Simulation summary

Pb6S2Se3Te [C2/m] / DFT-PBEsol / heat of formation: -0.5 eV/atom
ordered In0.2Al0.8As0.6Sb0.4 [Cm] / SCAN (remark: doubtful: it includes the strain energy of another functional's geometry) / heat of formation: -0.4 eV/atom